| Crystal | Symmetry | Functional | Remark | Result |
|---|---|---|---|---|
| Pd2SeS | P42/mcm, #132 | r²SCAN+rVV10 | - | atomic volume 20.0 Å3/atom |
| Ta2ZnO5 | C2/c, #15 | r²SCAN | - | mass density 9.06 g cm⁻³; decomposition energy ΔEd (compound minus competing phases) 295 meV/atom; cohesive energy 6.36 eV per atom |
| IrSbTe4 | P-1 | r²SCAN+rVV10 | - | heat of formation -0.16 eV per atom |
| IrBi2O5 | C2/c, #15 | r²SCAN | - | maximum local magnetic moment 0.30 μB; Js 0.00 T; energetic preference for ferromagnetism over the lowest-lying alternative ordering -19 meV per magnetic atom |
| W2CuSn | P3 | r²SCAN | - | heat of formation 0.07 eV per atom |
| BiRuO4 | P21/c | a test of r²SCAN's magnetic order (no splitting calculated) | not an altermagnet | average altermagnetic spin splitting (HSE06) 0.000 eV |
| Ba3P4 | Fdd2 | r²SCAN | - | incompressibility 37 GPa |
| B6S | R-3m, #166 | the RPA on formation and cohesion (on r²SCAN's orbitals) | - | RPA formation energy -0.29 eV per atom; cohesive energy in the random-phase approximation 5.47 eV per atom |